Computed values

DFT-r2SCAN gives Mo impurity at the Sigma 11 (113) symmetric tilt boundary about [11̄0] in fcc Rh (substitutional at a Rh site 2.3 Å from the GB plane, one solute per 0.84 nm²) (remark: this method missed its lab check) a segregation energy from a substitutional site in bulk Rh (negative if bound) of -0.01 eV.